## Sr$_{6}$CaHf(BO$_{3}$)$_{6}$ (R$\bar{3}$, No. 148), substitutional fluorine on the oxygen site, site 18f at 0.01 0.26 0.19
DD-RSH-CAM results
remark: further charges may be stable
transition level above valence band (+1/-1): 6.57 eV
transition level below conduction band (+1/-1): 2.00 eV

## Pb$_{2}$B$_{2}$O$_{5}$ (P1, No. 1), substitutional silicon on the boron site, site 1a at 0.2 0.35 0.01, in the growth that favours it most
r2SCAN with HSE06 band edges results
remark: further charges may be stable
formation energy with Fermi level at valence band top (charge +1): -1.82 eV